PET-OMAD-S (machine-learned potential) gives Cr₄NiV₅ (110) (#123) (4.1 Å thick) a γ_surf of 2.72 J/m2.

r²SCAN gives Au₅Ca₄In (110) (#123) (10.1 Å thick) a γ_surf of 0.64 J/m2.